Computed values

We ran r²SCAN on an O atom (bonded to 2 In and 1 Zn; 2.50 Å from the defect) at interstitial H (charge -1; as H on metal; nearest metals In at 1.8 Å, In at 1.9 Å, Zn at 2.2 Å, Zn at 3.5 Å and In at 3.5 Å) in In-Zn-O in the amorphous phase (In:Zn at. ratio 5:1) (remark: not checked against measurements; a learned potential made the glass; usually not the lowest form at this charge; without the cell's charged background, about 0.2 eV higher per unit of positive charge; with the core hole its sign may differ) and found that its O 1s binding energy shift in the initial-state approximation, relative to the O mean in the pristine film is -0.55 eV and its initial-state contribution to the O 1s binding energy shift, referenced to the same atom with no defect present is 0.13 eV.
When an O atom (bonded to 1 In, 2 Ga and 1 Zn; to 1 In, 1 Ga and 1 Zn without the defect; 3.13 Å from the defect) at an O vacancy (charge 0; the missing O was bonded to 3 Ga; nearest metals Ga at 1.5 Å, Ga at 1.6 Å, Ga at 2.6 Å, Ga at 3.5 Å and Zn at 3.5 Å) in amorphous In-Ga-Zn-O (In:Ga:Zn = 1:4:1) is calculated with r²SCAN (remark: not checked against measurements; a learned potential made the glass; with the core hole its sign may differ), the O 1s binding energy shift in the initial-state approximation, relative to the O mean in the pristine film is 0.22 eV and the initial-state contribution to the O 1s binding energy shift, referenced to the same atom with no defect present is 0.79 eV.
We ran r²SCAN on an O atom (bonded to 4 Zn; 2.85 Å from the defect) at interstitial H (charge -1; as a hydroxyl; nearest metals Zn at 2.4 Å, Zn at 2.6 Å, Zn at 2.7 Å, Zn at 2.7 Å and Zn at 2.7 Å) in Ga-Zn-O in the amorphous phase (Ga:Zn at. ratio 1:5) (remark: not checked against measurements; a learned potential made the glass; metals trap two of the electrons, and in HSE06 such forms are almost never as stable as charge +1; includes a lasting rearrangement of the glass; without the cell's charged background, about 0.2 eV higher per unit of positive charge; with the core hole its sign may differ) and found that its O 1s binding energy shift in the initial-state approximation, relative to the O mean in the pristine film is -0.30 eV and its initial-state contribution to the O 1s binding energy shift, referenced to the same atom with no defect present is -0.35 eV.
We ran r²SCAN on an O atom (bonded to 1 Ga and 2 Zn; 3.52 Å from the defect) at an O vacancy (charge 0; the missing O was bonded to 2 Ga and 1 Zn; nearest metals Ga at 1.4 Å, Zn at 1.9 Å, Ga at 2.0 Å, Ga at 3.3 Å and Ga at 3.4 Å) in Ga-Zn-O in the amorphous phase (Ga:Zn at. ratio 1:1) (remark: not checked against measurements; a learned potential made the glass; with the core hole its sign may differ) and found that its O 1s binding energy shift in the initial-state approximation, relative to the O mean in the pristine film is -0.40 eV and its initial-state contribution to the O 1s binding energy shift, referenced to the same atom with no defect present is -0.27 eV.
When an O atom (bonded to 3 In and 1 Zn; 3.12 Å from the defect) at an O vacancy (charge 0; the missing O was bonded to 3 In; nearest metals In at 1.9 Å, In at 2.0 Å, In at 2.5 Å, Zn at 3.0 Å and Zn at 3.1 Å) in In-Zn-O in the amorphous phase (In:Zn at. ratio 2:1) is calculated with r²SCAN (remark: not checked against measurements; a learned potential made the glass; with the core hole its sign may differ), the O 1s binding energy shift in the initial-state approximation, relative to the O mean in the pristine film is -0.02 eV and the initial-state contribution to the O 1s binding energy shift, referenced to the same atom with no defect present is 0.27 eV.
We ran r²SCAN on an O atom (neighbours Ga at 1.85 Å (which has 4 O), Ga at 1.85 Å (4 O), Zn at 1.99 Å (5 O)) in amorphous Ga-Zn oxide (Ga:Zn = 5:1) (defect-free, quenched sample 6) (remark: not checked against measurements; a learned potential made the glass) and found that its O 1s binding energy shift in the initial-state approximation, relative to the O mean in the pristine film is -0.06 eV.
When an O atom (bonded to 3 Ga; 2.77 Å from the defect) at an O vacancy holding one H (charge -1; as H on metal; the missing O was bonded to 2 Ga and 2 Zn; nearest metals Ga at 1.6 Å, Zn at 1.7 Å, Zn at 2.0 Å, Ga at 2.5 Å and Zn at 3.4 Å) in amorphous InGaZnO4 (cooled at 3 K/ps) is calculated with r²SCAN (remark: not checked against measurements; a learned potential made the glass; it may ionize in a larger cell; metals trap two of the electrons, and in HSE06 such forms are almost never as stable as charge +1; without the cell's charged background, about 0.2 eV higher per unit of positive charge; with the core hole its sign may differ), the O 1s binding energy shift in the initial-state approximation, relative to the O mean in the pristine film is 0.53 eV and the initial-state contribution to the O 1s binding energy shift, referenced to the same atom with no defect present is -0.18 eV.
We ran r²SCAN on an O atom (bonded to 2 In and 1 Ga; 3.58 Å from the defect) at an O vacancy (charge +2; the missing O was bonded to 2 In and 1 Ga; nearest metals Ga at 2.1 Å, In at 2.3 Å, In at 2.4 Å, In at 3.4 Å and In at 3.6 Å) in In-Ga-O in the amorphous phase (In:Ga at. ratio 2:1) (remark: not checked against measurements; a learned potential made the glass; without the cell's charged background, about 0.2 eV higher per unit of positive charge; with the core hole its sign may differ) and found that its O 1s binding energy shift in the initial-state approximation, relative to the O mean in the pristine film is 0.15 eV and its initial-state contribution to the O 1s binding energy shift, referenced to the same atom with no defect present is 0.22 eV.
We ran r²SCAN on an O atom (bonded to 3 Ga; 2.71 Å from the defect) at interstitial H (charge +1; as a hydroxyl; nearest metals Ga at 2.4 Å, Ga at 2.6 Å, Ga at 2.7 Å, In at 2.8 Å and In at 2.9 Å) in amorphous In-Ga oxide (In:Ga = 1:5) (remark: not checked against measurements; a learned potential made the glass; without the cell's charged background, about 0.2 eV higher per unit of positive charge; with the core hole its sign may differ) and found that its O 1s binding energy shift in the initial-state approximation, relative to the O mean in the pristine film is 0.32 eV and its initial-state contribution to the O 1s binding energy shift, referenced to the same atom with no defect present is 0.01 eV.
We ran r²SCAN on an O atom (bonded to 4 In; 3.99 Å from the defect) at interstitial H (charge +1; as a hydroxyl; nearest metals Zn at 2.4 Å, Ga at 2.5 Å, In at 2.7 Å, In at 2.7 Å and In at 3.0 Å) in amorphous In-Ga-Zn-O (In:Ga:Zn = 5:1:6) (remark: not checked against measurements; a learned potential made the glass; includes a lasting rearrangement of the glass; without the cell's charged background, about 0.2 eV higher per unit of positive charge; with the core hole its sign may differ) and found that its O 1s binding energy shift in the initial-state approximation, relative to the O mean in the pristine film is 0.48 eV and its initial-state contribution to the O 1s binding energy shift, referenced to the same atom with no defect present is 0.06 eV.
We ran r²SCAN on an O atom (bonded to 1 In and 3 Zn; 2.93 Å from the defect) at an O vacancy with one H 2.9 Å away (charge -1; as H on metal; the missing O was bonded to 1 In and 3 Zn; the metals nearest to the vacant site are Zn at 1.5 Å, Zn at 1.6 Å, Zn at 1.9 Å, In at 2.7 Å and In at 2.9 Å) in In-Zn-O in the amorphous phase (In:Zn at. ratio 1:2) (remark: not checked against measurements; a learned potential made the glass; metals trap two of the electrons, and in HSE06 such forms are almost never as stable as charge +1; without the cell's charged background, about 0.2 eV higher per unit of positive charge; with the core hole its sign may differ) and found that its O 1s binding energy shift in the initial-state approximation, relative to the O mean in the pristine film is 0.08 eV and its initial-state contribution to the O 1s binding energy shift, referenced to the same atom with no defect present is -0.02 eV.
When an O atom (bonded to 2 In and 2 Ga; to 1 In and 2 Ga without the defect; 3.20 Å from the defect) at an O vacancy (charge +2; the missing O was bonded to 1 In and 2 Ga; nearest metals Ga at 1.9 Å, Ga at 2.1 Å, In at 2.4 Å, In at 3.4 Å and In at 3.6 Å) in In-Ga-O in the amorphous phase (In:Ga at. ratio 1:1) is calculated with r²SCAN (remark: not checked against measurements; a learned potential made the glass; without the cell's charged background, about 0.2 eV higher per unit of positive charge; with the core hole its sign may differ), the O 1s binding energy shift in the initial-state approximation, relative to the O mean in the pristine film is 0.49 eV and the initial-state contribution to the O 1s binding energy shift, referenced to the same atom with no defect present is 0.47 eV.
When an O atom (bonded to 2 Ga; to 3 Ga without the defect; 1.47 Å from the defect) at interstitial H (charge -1; as a hydroxyl; nearest metals Ga at 2.4 Å, Ga at 2.5 Å, Ga at 2.6 Å, Ga at 2.6 Å and Ga at 2.9 Å) in amorphous Ga₂O₃ is calculated with r²SCAN (remark: not checked against measurements; a learned potential made the glass; metals trap two of the electrons; includes a lasting rearrangement of the glass; without the cell's charged background, about 0.2 eV higher per unit of positive charge; with the core hole its sign may differ), the O 1s binding energy shift in the initial-state approximation, relative to the O mean in the pristine film is -0.24 eV and the initial-state contribution to the O 1s binding energy shift, referenced to the same atom with no defect present is -0.05 eV.
When an O atom (bonded to 1 Ga and 2 Zn; 2.76 Å from the defect) at an O vacancy holding two H (charge +2; as one H on metal and a hydroxyl; the missing O was bonded to 1 Ga and 3 Zn; nearest metals Ga at 1.7 Å, Zn at 2.1 Å, Zn at 2.3 Å, Zn at 2.9 Å and Ga at 3.4 Å) in Ga-Zn-O in the amorphous phase (Ga:Zn at. ratio 1:2) is calculated with r²SCAN (remark: not checked against measurements; a learned potential made the glass; without the cell's charged background, about 0.2 eV higher per unit of positive charge; with the core hole its sign may differ), the O 1s binding energy shift in the initial-state approximation, relative to the O mean in the pristine film is -0.34 eV and the initial-state contribution to the O 1s binding energy shift, referenced to the same atom with no defect present is 0.10 eV.
We ran r²SCAN on an O atom (neighbours Ga at 1.89 Å (which has 5 O), Ga at 1.91 Å (5 O), In at 2.11 Å (5 O)) in In-Ga-O in the amorphous phase (In:Ga at. ratio 1:2) (no defects, quench #5) (remark: not checked against measurements; a learned potential made the glass) and found that its O 1s binding energy shift in the initial-state approximation, relative to the O mean in the pristine film is -0.18 eV.
We ran r²SCAN on an O atom (bonded to 1 In and 3 Zn; 3.63 Å from the defect) at interstitial H (charge -1; as a hydroxyl; nearest metals Zn at 2.4 Å, Zn at 2.4 Å, Zn at 2.5 Å, Zn at 2.6 Å and Zn at 2.6 Å) in In-Zn-O in the amorphous phase (In:Zn at. ratio 1:5) (remark: not checked against measurements; a learned potential made the glass; it may ionize in a larger cell; metals trap two of the electrons, and in HSE06 such forms are almost never as stable as charge +1; includes a lasting rearrangement of the glass; without the cell's charged background, about 0.2 eV higher per unit of positive charge; with the core hole its sign may differ) and found that its O 1s binding energy shift in the initial-state approximation, relative to the O mean in the pristine film is -0.08 eV and its initial-state contribution to the O 1s binding energy shift, referenced to the same atom with no defect present is -0.39 eV.
When an O atom (bonded to 2 In and 1 Zn; 3.50 Å from the defect) at interstitial H (charge -1; as a hydroxyl; nearest metals Zn at 2.5 Å, Ga at 2.7 Å, Zn at 2.7 Å, In at 2.9 Å and In at 2.9 Å) in amorphous In-Ga-Zn-O (In:Ga:Zn = 2:1:3) is calculated with r²SCAN (remark: not checked against measurements; a learned potential made the glass; it may ionize in a larger cell; metals trap two of the electrons, and in HSE06 such forms are almost never as stable as charge +1; includes a lasting rearrangement of the glass; without the cell's charged background, about 0.2 eV higher per unit of positive charge; with the core hole its sign may differ), the O 1s binding energy shift in the initial-state approximation, relative to the O mean in the pristine film is -0.76 eV and the initial-state contribution to the O 1s binding energy shift, referenced to the same atom with no defect present is -0.01 eV.
When an O atom (bonded to 3 In and 1 Ga; 3.03 Å from the defect) at an O vacancy (charge 0; the missing O was bonded to 3 In and 1 Ga; nearest metals In at 1.9 Å, In at 2.1 Å, In at 2.4 Å, Ga at 2.4 Å and Ga at 3.7 Å) in amorphous In-Ga-Zn-O (In:Ga:Zn = 3:2:1) is calculated with r²SCAN (remark: not checked against measurements; a learned potential made the glass; it may ionize in a larger cell; with the core hole its sign may differ), the O 1s binding energy shift in the initial-state approximation, relative to the O mean in the pristine film is 0.12 eV and the initial-state contribution to the O 1s binding energy shift, referenced to the same atom with no defect present is -0.05 eV.
We ran r²SCAN on an O atom (bonded to 4 Zn; 3.40 Å from the defect) at interstitial H (charge +1; as a hydroxyl; nearest metals Zn at 2.5 Å, Zn at 2.5 Å, Zn at 2.6 Å, Ga at 3.1 Å and In at 3.6 Å) in amorphous In-Ga-Zn-O (In:Ga:Zn = 1:3:6) (remark: not checked against measurements; a learned potential made the glass; includes a lasting rearrangement of the glass; without the cell's charged background, about 0.2 eV higher per unit of positive charge; with the core hole its sign may differ) and found that its O 1s binding energy shift in the initial-state approximation, relative to the O mean in the pristine film is 0.28 eV and its initial-state contribution to the O 1s binding energy shift, referenced to the same atom with no defect present is 0.12 eV.
We ran r²SCAN on an O atom (bonded to 2 In and 1 Ga; 2.97 Å from the defect) at interstitial H (charge -1; as H on metal; nearest metals In at 1.7 Å, In at 2.1 Å, In at 2.9 Å, Ga at 3.0 Å and In at 3.6 Å) in In-Ga-O in the amorphous phase (In:Ga at. ratio 3:1) (remark: not checked against measurements; a learned potential made the glass; usually not the lowest form at this charge; includes a lasting rearrangement of the glass; without the cell's charged background, about 0.2 eV higher per unit of positive charge; with the core hole its sign may differ) and found that its O 1s binding energy shift in the initial-state approximation, relative to the O mean in the pristine film is -0.17 eV and its initial-state contribution to the O 1s binding energy shift, referenced to the same atom with no defect present is 0.03 eV.